* intermetallic CoNi4 in I4/m, (100) face, slab thickness = 8.2 Å: HSE06 magnetic moment 1.12 Bohr magnetons per atom
* Sc2MnRh3 in Cmmm, (100) surface, 6.5 Å film: r2SCAN+rVV10 magnetic moment 0.77 Bohr magnetons per atom
* indium chromium oxide InCrO3 in Pnma: r2SCAN (remark: not the ground state) magnetic moment 0.60 Bohr magnetons per atom
* BaNiF6, (11-20) film, about 11 Å thick, with Br for the outermost F: HSE12 (remark: doubtful: the run may have ended in a false, metastable or unconverged electronic or spin state) magnetic moment 0.21 Bohr magnetons per atom
* intermetallic VMnFeCo in F-43m: r2SCAN (remark: doubtful) magnetic moment 1.24 Bohr magnetons per atom
* rock-salt CrN in Fm-3m, (001) face, slab thickness = 6.1 Å: PBEsol (remark: not the ground state) magnetic moment 0.86 Bohr magnetons per atom
* chromium manganese zinc fluoride Cr2MnZnF8 in C2/m, (100) face, slab thickness = 3.4 Å: r2SCAN (remark: not the ground state; doubtful) magnetic moment 0.92 Bohr magnetons per atom
* CrMnSb2O8 in Cmmm, (100) surface, 9.6 Å film: r2SCAN+rVV10 (remark: not the ground state) magnetic moment 0.48 Bohr magnetons per atom
* manganese telluride MnTe2 in Pa-3: HSE06 magnetic moment 0.34 Bohr magnetons per atom
* intermetallic Fe4RhPd4 in I4/mmm, (100) face, slab thickness = 7.9 Å: r2SCAN magnetic moment 1.70 Bohr magnetons per atom
* Ca2VO4 in Pbam, (010) surface, 9.2 Å film: PBEsol magnetic moment 0.14 Bohr magnetons per atom
* CsCl-type USb: rVV10 magnetic moment 1.46 Bohr magnetons per atom
* MoFe4 in I4/m: MS-B86bl (remark: doubtful) magnetic moment 1.69 Bohr magnetons per atom
* tantalum vanadium chromium carbide TaVCrC2 in R3m, (11-20) face, slab thickness = 5.9 Å: HISS magnetic moment 0.56 Bohr magnetons per atom
* ThNpO2Se2 in Imma: r2SCAN+SOC magnetic moment 0.48 Bohr magnetons per atom
* intermetallic Co5Pd in P4/mmm: MS-B86bl magnetic moment 1.53 Bohr magnetons per atom
* intermetallic MgTm in Pm-3m: LDA magnetic moment 0.58 Bohr magnetons per atom
* FeIr2Rh in I4/mmm: HSE06 magnetic moment 0.97 Bohr magnetons per atom
* sodium rhenium fluoride NaReF6 in Fm-3m, (001) face, slab thickness = 4.2 Å: LDA magnetic moment 0.25 Bohr magnetons per atom
* hafnium chromium phosphide HfCrP in Pnma, (001) face, slab thickness = 14.9 Å: PBEsol magnetic moment 0.15 Bohr magnetons per atom
* intermetallic Ru2CoNi2Al3 in R3m, (11-20) face, slab thickness = 10.2 Å: r2SCAN+rVV10 magnetic moment 0.44 Bohr magnetons per atom
* scandium rhenium oxide Sc6ReO12 in R-3, (10-11) face, slab thickness = 11.7 Å: vdW-DF-cx magnetic moment 0.05 Bohr magnetons per atom
* intermetallic FeCo4 in I4/m, (101) face, slab thickness = 7.6 Å: TASK magnetic moment 2.23 Bohr magnetons per atom
* Mn2IrRh2PtAl2 in P-4m2: WC magnetic moment 1.10 Bohr magnetons per atom